HSE06 on r²SCAN geometries predicts that β-Ga2O3 (C2/m) with Mn on 8.33% of the Ga sites (3.2×10²¹ cm⁻³) (periodic array of neutral dopants, site beside 6 O, at the undoped r2SCAN lattice, site symmetry m, no spin-orbit coupling) (remark: not checked against measurements; another form is close in energy, and other methods may prefer it) has a computed mean energy of the lowest majority-spin Mn d level in the gap above the valence band edge of 1.22 eV, a computed bottom of the lowest majority-spin Mn d level in the gap (above the valence band edge) of 1.10 eV, a computed upper edge of the lowest majority-spin Mn d impurity band in the gap above the valence band edge of 1.44 eV, an occupation of the lowest majority-spin Mn d level in the band gap of 100 % and a share on Mn of the lowest majority-spin Mn d level in the gap of 46 %.